Calculated properties

1. single palladium atom on the (110) face of rhodium: transition-state theory on RPBE with PBEsol's prefactor (remark: the same calculation in r2SCAN+rVV10 missed its lab check on barriers) jump rate per path along the easiest diffusion direction at 25 °C 5300 s⁻¹, jump rate per path along the easiest diffusion direction at 100 °C 280000 s⁻¹, jump rate per path along the easiest diffusion direction at 250 °C 2.5e+07 s⁻¹, jump rate per path along the easiest diffusion direction at 400 °C 3.1e+08 s⁻¹
2. single silver atom on the (0001) face of zinc: transition-state theory on PBEsol with r2SCAN+rVV10's prefactor (remark: the same calculation in r2SCAN+rVV10 missed its lab check on barriers; only a scale, as the barrier is under 3 kT) jump rate per path along the easiest diffusion direction at 25 °C 1.4e+11 s⁻¹, jump rate per path along the easiest diffusion direction at 100 °C 2.2e+11 s⁻¹, jump rate per path along the easiest diffusion direction at 250 °C 3.5e+11 s⁻¹, jump rate per path along the easiest diffusion direction at 400 °C 4.6e+11 s⁻¹
3. single germanium atom on the (110) face of tungsten: transition-state theory on r2SCAN+rVV10 (remark: this method missed its lab check on barriers) jump rate per path along the easiest diffusion direction at 25 °C 3.9 s⁻¹, jump rate per path along the easiest diffusion direction at 100 °C 960 s⁻¹, jump rate per path along the easiest diffusion direction at 250 °C 510000 s⁻¹, jump rate per path along the easiest diffusion direction at 400 °C 1.7e+07 s⁻¹
4. single gold adatom on a bare InAs(110) surface: transition-state theory on HSE06//r2SCAN+rVV10 with r2SCAN+rVV10's prefactor (remark: the same calculation in r2SCAN+rVV10 missed its lab check on barriers; the adatom is metastable, as it's lower once it enters or rearranges the surface; the program warned about an electronic state; only a scale, as the barrier is under 3 kT) jump rate per path along the easiest diffusion direction at 400 °C 1.1e+11 s⁻¹
5. isolated cobalt adatom on the (111) surface of aluminum subjected to 3% tensile biaxial strain: transition-state theory on PBEsol (remark: not checked against measurements; the adatom is metastable, as it's lower once it enters or rearranges the surface; it's partly embedded in the top layer; the prefactor is assumed, and may be tenfold off) jump rate per path along the easiest diffusion direction at 25 °C 250 s⁻¹, jump rate per path along the easiest diffusion direction at 100 °C 38000 s⁻¹, jump rate per path along the easiest diffusion direction at 250 °C 1.3e+07 s⁻¹, jump rate per path along the easiest diffusion direction at 400 °C 3.5e+08 s⁻¹
6. single W adatom on the Ta_0.75Pb_0.25 top layer of Ta(110): transition-state theory on r2SCAN+rVV10 (remark: not checked against measurements; a lower route may have been missed; the adatom is metastable, as it's lower once it enters or rearranges the surface; the added element's arrangement is assumed) jump rate per path along the easiest diffusion direction at 25 °C 2.8e-14 s⁻¹, jump rate per path along the easiest diffusion direction at 100 °C 4.7e-09 s⁻¹, jump rate per path along the easiest diffusion direction at 250 °C 0.0042 s⁻¹, jump rate per path along the easiest diffusion direction at 400 °C 8.2 s⁻¹
7. single germanium atom on the (0001) face of rhenium: transition-state theory on RPBE with r2SCAN+rVV10's prefactor (remark: the same calculation in r2SCAN+rVV10 missed its lab check on barriers; only a scale, as the barrier is under 3 kT) jump rate per path along the easiest diffusion direction at 400 °C 1.5e+11 s⁻¹
8. single Ag atom adsorbed on Co(0001) at a biaxial strain of −1.5%: transition-state theory on r2SCAN+rVV10 with RPBE's prefactor (remark: not checked against measurements; only a scale, as the barrier is under 3 kT) jump rate per path along the easiest diffusion direction at 25 °C 2.5e+11 s⁻¹, jump rate per path along the easiest diffusion direction at 100 °C 3.2e+11 s⁻¹, jump rate per path along the easiest diffusion direction at 250 °C 4.4e+11 s⁻¹, jump rate per path along the easiest diffusion direction at 400 °C 5.2e+11 s⁻¹
9. a single Bi adatom on bare GaN(10-10): transition-state theory on r2SCAN+rVV10 (remark: this method missed its lab check on barriers; the search for paths was incomplete; a saddle lies slightly off the traced path; assumes that the spin changes freely along the path) jump rate per path along the easiest diffusion direction at 25 °C 0.043 s⁻¹, jump rate per path along the easiest diffusion direction at 100 °C 23 s⁻¹, jump rate per path along the easiest diffusion direction at 250 °C 31000 s⁻¹, jump rate per path along the easiest diffusion direction at 400 °C 1.7e+06 s⁻¹
10. single Al adatom on 1L-MoTe2: transition-state theory on r2SCAN+rVV10 (remark: this method missed its lab check on barriers) jump rate per path along the easiest diffusion direction at 25 °C 2.5e+08 s⁻¹, jump rate per path along the easiest diffusion direction at 100 °C 1.9e+09 s⁻¹, jump rate per path along the easiest diffusion direction at 250 °C 1.8e+10 s⁻¹, jump rate per path along the easiest diffusion direction at 400 °C 6.6e+10 s⁻¹
11. a single Al adatom on Ti(0001) under 3% of biaxial tension: transition-state theory on PBEsol (remark: not checked against measurements; the program warned about an electronic state; only a scale, as the barrier is under 3 kT) jump rate per path along the easiest diffusion direction at 25 °C 2.4e+11 s⁻¹, jump rate per path along the easiest diffusion direction at 100 °C 4.3e+11 s⁻¹, jump rate per path along the easiest diffusion direction at 250 °C 8.4e+11 s⁻¹, jump rate per path along the easiest diffusion direction at 400 °C 1.2e+12 s⁻¹
12. single W adatom on the Cu_0.75Zr_0.25 top layer of Cu(111): transition-state theory on PBEsol with r2SCAN+rVV10's prefactor (remark: not checked against measurements; the adatom is metastable, as it's lower once it enters or rearranges the surface; the added element's arrangement is assumed; only a scale, as the barrier is under 3 kT) jump rate per path along the easiest diffusion direction at 25 °C 3.9e+11 s⁻¹, jump rate per path along the easiest diffusion direction at 100 °C 4.9e+11 s⁻¹, jump rate per path along the easiest diffusion direction at 250 °C 6.3e+11 s⁻¹, jump rate per path along the easiest diffusion direction at 400 °C 7.3e+11 s⁻¹